## rutile tin(IV) oxide (space group P4_2/mnm), Sn-site Al, charge 0, spin 1/2, about C2v symmetry, nucleus: Sn with 6 O at 2.03 to 2.21 Å, 2.21 Å from the atom with the most spin, mean of 2 alike
HSE results
remark: the isotropic part lacks core polarization
Fermi contact term of the ¹¹⁹Sn hyperfine interaction: 112 MHz
anisotropic ¹¹⁹Sn hyperfine coupling constant b (A∥ = a + 2b): 6.43 MHz